Calculated properties

## BeMgSi2P4 (space group I-4, no. 82), Ga-on-Si substitution
the study of a defect (r²SCAN, against HSE06's band edges, with one trapped carrier's self-interaction removed) results
defect formation energy (DFE) with E_F at the center of the band gap, under defect-favoring growth conditions: 0.58 eV
defect formation energy at mid-gap on the lowest-energy site under the most favorable growth conditions: 0.58 eV

## rock salt magnesium sulfide, Se-on-S substitution
the study of a defect (r²SCAN, against HSE06's band edges, with one trapped carrier's self-interaction removed) results
defect formation energy (DFE) with E_F at the center of the band gap, under defect-favoring growth conditions: 0.13 eV

## Ag2GeTe2S (space group Cmc21), interstitial Co
the study of a defect (r²SCAN+rVV10, against HSE06's band edges) results
defect formation energy (DFE) with E_F at the center of the band gap, under defect-favoring growth conditions: 1.65 eV
ΔE_f of the interstitial (E_F at mid-gap, μ of the pure element): 0.87 eV

## ordered Mg0.25Zn0.75Se (space group I-42m, no. 121), Ag-on-Mg substitution
the study of a defect (r²SCAN, against HSE06's band edges, with one trapped carrier's self-interaction removed) results
defect formation energy (DFE) with E_F at the center of the band gap, under defect-favoring growth conditions: 0.24 eV

## SrSiO3 (space group Pm-3m), Tl on Si's site
the study of a defect (r²SCAN, against HSE06's band edges, with one trapped carrier's self-interaction removed) results
defect formation energy (DFE) with E_F at the center of the band gap, under defect-favoring growth conditions: 1.65 eV

## wolframite-type GaTaO4 (space group P2/c), interstitial Cu
the study of a defect (r²SCAN, against HSE06's band edges, with one trapped carrier's self-interaction removed) results
defect formation energy (DFE) with E_F at the center of the band gap, under defect-favoring growth conditions: 2.10 eV
Cu_i formation energy (E_F at midgap, elemental Cu reference): 2.10 eV

## Cd4OS3 (space group Pmn21, no. 31), Si-on-S substitution
the study of a defect (r²SCAN, against HSE06's band edges) results
defect formation energy (DFE) with E_F at the center of the band gap, under defect-favoring growth conditions: 3.77 eV

## ZnSn2O5 (space group Cmcm), Ti on Sn's site
the study of a defect (r²SCAN, against HSE06's band edges) results
defect formation energy (DFE) with E_F at the center of the band gap, under defect-favoring growth conditions: -0.01 eV
defect formation energy at mid-gap on the lowest-energy site under the most favorable growth conditions: -0.01 eV

## zincite (zinc oxide), Tl-on-Zn substitution
the study of a defect (r²SCAN, against HSE06's band edges, with one trapped carrier's self-interaction removed) results
defect formation energy (DFE) with E_F at the center of the band gap, under defect-favoring growth conditions: 0.33 eV

## kesterite ZnCu2GeTe4, interstitial Ni atom
the study of a defect (r²SCAN, against HSE06's band edges) results
defect formation energy (DFE) with E_F at the center of the band gap, under defect-favoring growth conditions: 1.58 eV
ΔE_f of the interstitial (E_F at mid-gap, μ of the pure element): 1.09 eV

## polar orthorhombic zirconia, Sc-on-Zr substitution
the study of a defect (r²SCAN, against HSE06's band edges) results
defect formation energy (DFE) with E_F at the center of the band gap, under defect-favoring growth conditions: -0.15 eV
defect formation energy at mid-gap on the lowest-energy site under the most favorable growth conditions: -0.15 eV

## ZnBeSi2As4 (space group I-4, no. 82), Ni-on-Si substitution
the study of a defect (r²SCAN, against HSE06's band edges) results
defect formation energy (DFE) with E_F at the center of the band gap, under defect-favoring growth conditions: 1.56 eV
defect formation energy at mid-gap on the lowest-energy site under the most favorable growth conditions: 1.56 eV

## Sc2Se3 (space group Fddd), As on Se's site
the study of a defect (r²SCAN, against HSE06's band edges, with one trapped carrier's self-interaction removed) results
defect formation energy (DFE) with E_F at the center of the band gap, under defect-favoring growth conditions: 1.03 eV
defect formation energy at mid-gap on the lowest-energy site under the most favorable growth conditions: 1.03 eV

## tin tantalum oxide (SnTaO3) (space group C2, no. 5), interstitial Mg atom
the study of a defect (r²SCAN, against HSE06's band edges) results
defect formation energy (DFE) with E_F at the center of the band gap, under defect-favoring growth conditions: -0.52 eV
ΔE_f of the interstitial (E_F at mid-gap, μ of the pure element): -4.04 eV

## Ba3Mo2O9 (space group R-3c), interstitial Cu
the study of a defect (r²SCAN, against HSE06's band edges) results
defect formation energy (DFE) with E_F at the center of the band gap, under defect-favoring growth conditions: 1.62 eV
ΔE_f of the interstitial (E_F at mid-gap, μ of the pure element): 1.62 eV

## zinc titanium oxide (Zn2Ti3O8) (space group P63mc, no. 186), Sc-on-Ti substitution
the study of a defect (r²SCAN, against HSE06's band edges) results
defect formation energy (DFE) with E_F at the center of the band gap, under defect-favoring growth conditions: 0.56 eV

## ZnCdSi2P4 (space group I-4, no. 82), interstitial Na atom
the study of a defect (r²SCAN, against HSE06's band edges) results
defect formation energy (DFE) with E_F at the center of the band gap, under defect-favoring growth conditions: 1.70 eV
ΔE_f of the interstitial (E_F at mid-gap, μ of the pure element): 0.94 eV

## Mg6NiO8 (space group Fm-3m), Li on Mg's site
the study of a defect (r²SCAN, against HSE06's band edges, with one trapped carrier's self-interaction removed) results
defect formation energy (DFE) with E_F at the center of the band gap, under defect-favoring growth conditions: 1.36 eV

## ordered Sn0.25Ge0.5Si0.25 (space group I-42d, no. 122), interstitial O atom
the study of a defect (r²SCAN, against HSE06's band edges) results
defect formation energy (DFE) with E_F at the center of the band gap, under defect-favoring growth conditions: 2.15 eV
ΔE_f of the interstitial (E_F at mid-gap, μ of the pure element): -2.38 eV

## magnesium mercury telluride (Mg2HgTe3) (space group Cc, no. 9), interstitial Ni atom
the study of a defect (r²SCAN+rVV10, against HSE06's band edges) results
defect formation energy (DFE) with E_F at the center of the band gap, under defect-favoring growth conditions: 1.66 eV
ΔE_f of the interstitial (E_F at mid-gap, μ of the pure element): 1.56 eV

## Ga7BN8 (space group Cm, no. 8), C-on-N substitution
the study of a defect (r²SCAN, against HSE06's band edges) results
defect formation energy (DFE) with E_F at the center of the band gap, under defect-favoring growth conditions: 1.54 eV

## Ca2Ge7O16 (space group P-4b2, no. 117), interstitial Sr atom
the study of a defect (r²SCAN, against HSE06's band edges, with one trapped carrier's self-interaction removed) results
defect formation energy (DFE) with E_F at the center of the band gap, under defect-favoring growth conditions: -1.01 eV
ΔE_f of the interstitial (E_F at mid-gap, μ of the pure element): -5.53 eV

## silver thioarsenate (space group Pmn21, no. 31), Zr-on-As substitution
the study of a defect (r²SCAN, against HSE06's band edges) results
defect formation energy (DFE) with E_F at the center of the band gap, under defect-favoring growth conditions: 1.37 eV

## Ca6Si2O (space group P21/c, no. 14), interstitial Cl atom
the study of a defect (r²SCAN, against HSE06's band edges) results
defect formation energy (DFE) with E_F at the center of the band gap, under defect-favoring growth conditions: 0.69 eV
ΔE_f of the interstitial (E_F at mid-gap, μ of the pure element): -3.44 eV